DFT results

tetragonal TiV₂Al₄ (space group I4/mmm)
functional: r²SCAN
unscreened Drude plasma frequency ħω_p: 2.07 eV
lowest bulk plasmon energy: 17.24 eV
percentage of solar radiation absorbed by an opaque slab: 46 %
T_lum (film thickness 10 nm): 28 %
bandwidth of hyperbolic dispersion: 0.00 eV
average interband ε₂ between 800 and 2500 nm: 41

monoclinic Sr₆P₃S (space group P2₁/c)
functional: r2SCAN+rVV10
density of electronic states at εF: 0.22 per eV per atom

cubic NpAl₂ (space group Fd3̄m)
functional: r²SCAN
largest sphere-integrated spin magnetic moment: 3.84 μB
lab value: ordered moment 1.5 μB (cubic Laves phase (MgCu2 type), for Np, neutron diffraction or Mössbauer)

rhombohedral CaSnSe₃ (space group R3̄)
functional: r2SCAN+rVV10
Bader partial charge averaged over Ca sites: 1.50 e
Bader partial charge averaged over Sn sites: 1.44 e
Bader partial charge averaged over Se sites: -0.98 e